monoclinic OsC2O2Cl2 [C2/c] by r2SCAN+rVV10 → magnetic moment 0.0 μB/atom
tetragonal LiPd5Be3Ga [P4/mmm] by DFT (r2SCAN) → magnetic moment 0.0 μB/atom
rhombohedral Bi3O3(BO3) [R-3] by DFT (r2SCAN) → magnetic moment 0.0 μB/atom
cubic LaCu3V4O12 [Im-3] by DFT (r2SCAN) → magnetic moment 0.1 μB/atom